DFT results

- orthorhombic UPt(001) surface (space group No. 63), d_slab = 6.0 Å: HSE06 (remark: doubtful: it includes the strain energy of another functional's geometry) surface energy 0.9 J/m²